DFT results

PbBeS2 (P-6m2, No. 187); rev-vdW-DF2; hole mass (harmonic mean over directions) 0.912 m_e
CdZn4S4Se (R3m, No. 160), -3.6% uniaxial strain along [11-20]; PBEsol; volume 20.6 Å³ per atom
cubic HfO2 (Fm-3m, No. 225); PBE; bulk modulus 255 GPa; vs experiment: HfO2 (PbCl2 type, Pnma): bulk modulus = 340 GPa
HfCl4 (P2/c, No. 13), -1% uniaxial strain along [100]; PBE+D3(BJ); lowest optical phonon at the zone centre (negative if imaginary) 41.27 cm⁻¹; mean electronic relative permittivity 3.256; long-wavelength refractive index (mean over directions) 1.804
ZrSi (Cmmm); PBE+D2 (remark: doubtful: it relaxed to a cell whose proportions differ from the given one's by over 8%); calculated band gap 0.00 eV; vs experiment: ZrSi (B27, Pnma): band gap = 0 eV (metallic, no gap)
SnC (P63mc, No. 186); HSE06; calculated smallest direct gap 1.756 eV
SnOS (P213, No. 198); PBE (remark: doubtful: the gap is so narrow that the bands may be crossed or inverted); calculated band gap 0.04 eV
Al5N4As (I-4); PET-MAD-S 1.6+D3(BJ) (machine-learned potential); bulk modulus 170 GPa
Hg2ZnTe3 (I-4m2, No. 119); PET-OMat-S+D3(BJ) (machine-learned potential); elastic constant C44 21.94 GPa; Poisson's ratio (Hill average) 0.342; longitudinal speed of sound in a polycrystal 2.931 km/s; transverse speed of sound in a polycrystal 1.436 km/s; elastic Debye temperature 150.1 K
TaWVP3 (Cm, No. 8); PET-OMAD-S (machine-learned potential); shear modulus (Hill average) 123.7 GPa; Young's modulus (Hill average) 308.8 GPa; Poisson's ratio (Hill average) 0.249; longitudinal speed of sound in a polycrystal 6.115 km/s; transverse speed of sound in a polycrystal 3.537 km/s; elastic Debye temperature 482.2 K
In5GaN6 (P3m1); PBEsol; bulk modulus 141 GPa
LiNiP2O7 (C2, No. 5); HSEsol; calculated band gap 1.47 eV
H4ScNF4 (I4/mcm), at 4 GPa; LDA (remark: doubtful); hole mass (harmonic mean over directions) 1.422 m_e
MoAsBr (P-6m2, No. 187); rSCAN; density of states within about 0.2 eV of the Fermi level 0.881 states/eV per atom
NbCo6Ge3Si3 (P6mm, No. 183); PBEsol; lattice constant a 4.885 Å; lattice constant c 7.547 Å; density 7.970 g/cm³; mean distance to the nearest neighbour 2.359 Å
Zn5S2SeTe2 (I-4m2, No. 119); Stillinger-Weber (force field); shear modulus (Hill average) 33.15 GPa; Young's modulus (Hill average) 88.13 GPa; elastic constant C11 153.9 GPa; elastic constant C12 56.81 GPa; elastic constant C13 65.51 GPa; elastic constant C33 102.5 GPa